First-principles data

CaMg3F8 (space group Pm-3m) by HLE16 => directionally averaged hole effective mass (harmonic mean) 2.297 m_e
SrCa$_2$Te$_3$ (space group Immm) by LDA (VWN) => directionally averaged hole effective mass (harmonic mean) 0.316 m_e
Pb$_7$Se$_6$Te (space group C2/m) by DFT-r2SCAN => directionally averaged hole effective mass (harmonic mean) 0.137 m_e
Pb$_2$Cd$_6$Se$_4$TeS$_3$ (space group Fmm2) by DFT-PBEsol (remark: doubtful) => directionally averaged hole effective mass (harmonic mean) 0.366 m_e
CsRb2Ag3BiSb (space group R3m) by DFT-PBEsol => directionally averaged hole effective mass (harmonic mean) 0.559 m_e, G$_{VRH}$ 9.63 GPa, polycrystalline Young's modulus (Hill) 24.71 GPa, highest phonon frequency at q = 0 for the cell used in the calculation 191.8 1/cm, ΔE$_{mix}$ vs. R-3m CsRb$_2$Ag$_3$Bi$_2$ and R-3m CsRb$_2$Ag$_3$Sb$_2$ 0.732 meV atom⁻¹, VRH Poisson's ratio 0.282
MnPbTeO$_6$ (space group P312) by r²SCAN+rVV10 (remark: not the ground state) => directionally averaged hole effective mass (harmonic mean) 0.576 m_e, highest spin moment of any atom 2.616 μ_B
calcium metaniobate (space group C2/m) by DFT-PBEsol (remark: doubtful) => directionally averaged hole effective mass (harmonic mean) 1.392 m_e
MgZnHg$_2$STe$_3$ (space group Amm2) by DFT-HSE06 => directionally averaged hole effective mass (harmonic mean) 0.177 m_e, ΔE$_{mix}$ vs. Amm2 MgZn$_3$STe$_3$ and Amm2 MgHg$_3$STe$_3$ 13.23 meV atom⁻¹